Calculated properties

amorphous Ga-Zn oxide (Ga:Zn = 5:1), O vacancy (charge +2)
functional: DFT (r2SCAN)
remark: not checked against measurements; a learned potential made the glass; with the core hole its sign may differ; some sites include a lasting rearrangement of the glass
1σ of the initial-state O 1s ΔBE across 35 sites (mean over O within 4 Å of the defect, vs. the same atoms without the defect): 0.16 eV

amorphous indium-gallium oxide (1:1 In:Ga), O vacancy (charge +2)
functional: DFT (r2SCAN)
remark: not checked against measurements; a learned potential made the glass; with the core hole its sign may differ; some sites aren't minima in HSE06; some sites include a lasting rearrangement of the glass
1σ of the initial-state O 1s ΔBE across 38 sites (mean over O within 4 Å of the defect, vs. the same atoms without the defect): 0.15 eV